- non-crystalline HfF4, reaction Hf(C2H5)4* → Hf vacancy + Hf(C2H5)4(g) at a top Hf atom (originally bonded to 6 F), in-plane supercell area: 1.39 nm2: ωB97M-V//r²SCAN+rVV10 (remark: not checked against measurements; one site of one small amorphous model) desorption energy of the etch product 1.52 eV
- bare bixbyite Y2O3(111), reaction YCl3(THF)* + 3 H* (on O) → Y vacancy holding 3 H + YCl3(THF)(g) at a top Y atom (originally bonded to 5 O), 1.94 nm² cell: ωB97M-V//r²SCAN+rVV10 (remark: not checked against measurements; a state may be metastable) desorption energy of the etch product 7.06 eV
- CuCl surface with (110) orientation, reaction Cu(py)2* + Cl* → Cu vacancy + CuCl(py)2(g) (py = pyridine) at a top Cu atom (originally bonded to 3 Cl), in-plane supercell area: 1.60 nm2: r²SCAN+rVV10 (remark: not checked against measurements; the whole slab distorted, so it may not be the real surface) desorption energy of the etch product 2.48 eV
- fluorinated anatase TiO2(101), with 10.3 F per nm², reaction TiH* + 3 F* → Ti vacancy + TiHF3(g) at a top Ti atom (originally bonded to 4 O and 2 F), in-plane supercell area: 1.16 nm2: RPBE//r²SCAN+rVV10 (remark: not checked against measurements; a state may be metastable) desorption energy of the etch product 1.56 eV
- m-ZrO2(-111) fluorinated to 18.0 F per nm², reaction Zr(NH2)2* + 2 F* → Zr vacancy + ZrF2(NH2)2(g) at a top Zr atom (originally bonded to 6 F; already out on the surface, 6.4 Å from its lattice site), reconstructed surface, 1.33 nm² cell: r²SCAN+rVV10 (remark: not checked against measurements; a state may be metastable; includes a rearrangement of the surface; the surface has many rebuilt forms, and lower ones may exist; the surface is metastable, as it has a lower form) desorption energy of the etch product 3.37 eV
- α-AlF3(01-12) at its sixfold site, reaction Al(CH3COO)3* → Al vacancy + Al(CH3COO)3(g) at a top Al atom (originally bonded to 6 F), 1.92 nm² cell: rev-vdW-DF2//r²SCAN+rVV10 (remark: not checked against measurements; a state may be metastable) desorption energy of the etch product 5.75 eV
- δ-ZnCl2(100), reaction Zn(tfac)2* → Zn vacancy + Zn(tfac)2(g) (tfac = trifluoroacetylacetonate) at a top Zn atom (originally bonded to 4 Cl), 1.82 nm² cell: rev-vdW-DF2//r²SCAN+rVV10 (remark: not checked against measurements; a state may be metastable) desorption energy of the etch product 1.46 eV
- SnF4 surface with (001) orientation, reaction Sn(CF3COO)* + 3 F* → Sn vacancy + SnF3(CF3COO)(g) at a top Sn atom (originally bonded to 6 F), in-plane supercell area: 1.65 nm2: rev-vdW-DF2//r²SCAN+rVV10 (remark: not checked against measurements) desorption energy of the etch product 3.14 eV
- fluorinated α-Al2O3(0001), with 10.2 F per nm², reaction Al(CF3COO)2* + F* → Al vacancy + AlF(CF3COO)2(g) at a top Al atom (originally bonded to 3 F and 3 O), in a rebuilt form of the surface, 1.37 nm² cell: r²SCAN+rVV10 (remark: not checked against measurements; the surface has many rebuilt forms, and lower ones may exist) desorption energy of the etch product 5.96 eV
- CaF2 surface with (111) orientation, reaction Ca(CO)2* + 2 F* → Ca vacancy + CaF2(CO)2(g) at a top Ca atom (originally bonded to 7 F), in-plane supercell area: 1.52 nm2: r²SCAN+rVV10 (remark: not checked against measurements; a state may be metastable) desorption energy of the etch product 3.33 eV
- β-ZrF4(100) with one added ZrF4 unit, reaction Zr(OCH3)4* → Zr(OCH3)4(g) at the added Zr atom (originally bonded to 6 F), 1.54 nm² cell: rev-vdW-DF2//r²SCAN+rVV10 (remark: not checked against measurements) desorption energy of the etch product 2.77 eV
- MnCl2(10-14), reaction Mn(SCH3)2* → Mn vacancy + Mn(SCH3)2(g) at a top Mn atom (originally bonded to 5 Cl), 1.58 nm² cell: rev-vdW-DF2//r²SCAN+rVV10 (remark: not checked against measurements) desorption energy of the etch product 3.03 eV
- clean (0001) face of hexagonal-phase La2O3, reaction LaCl3(CO)* + 3 H* (on O) → La vacancy holding 3 H + LaCl3(CO)(g) at a top La atom (originally bonded to 6 O), in-plane supercell area: 1.20 nm2: ωB97M-V//r²SCAN+rVV10 (remark: not checked against measurements; a state may be metastable) desorption energy of the etch product 5.19 eV
- beta-ZrF4 (-111), reaction ZrI3* + F* → Zr vacancy + ZrFI3(g) at a top Zr atom (originally bonded to 6 F), in-plane supercell area: 1.80 nm2: rev-vdW-DF2//r²SCAN+rVV10 (remark: not checked against measurements) desorption energy of the etch product 1.17 eV
- CuBr surface with (110) orientation, reaction Cu(hfac)* → Cu vacancy + Cu(hfac)(g) at a top Cu atom (originally bonded to 3 Br), in-plane supercell area: 1.78 nm2: rev-vdW-DF2//r²SCAN+rVV10 (remark: not checked against measurements; a state may be metastable; the whole slab distorted, so it may not be the real surface) desorption energy of the etch product 1.72 eV
- GaF3(01-12) at its fivefold site, reaction Ga(DME)* + 3 F* → Ga vacancy + GaF3(DME)(g) (DME = 1,2-dimethoxyethane) at a top Ga atom (originally bonded to 5 F), 2.01 nm² cell: RPBE//r²SCAN+rVV10 (remark: not checked against measurements) desorption energy of the etch product 1.43 eV
- CoCl2(10-14) with one added CoCl2 unit, reaction Co(hfac)2* → Co(hfac)2(g) at the added Co atom (originally bonded to 4 Cl), 1.49 nm² cell: ωB97M-V//r²SCAN+rVV10 (remark: not checked against measurements; another spin state is close in energy) desorption energy of the etch product 1.52 eV
- NiCl2(10-14), reaction Ni(CH3COO)2* → Ni vacancy + Ni(CH3COO)2(g) at a top Ni atom (originally bonded to 5 Cl), 1.44 nm² cell: r²SCAN+rVV10 (remark: not checked against measurements; a structure isn't fully relaxed; another spin state is close in energy) desorption energy of the etch product 3.15 eV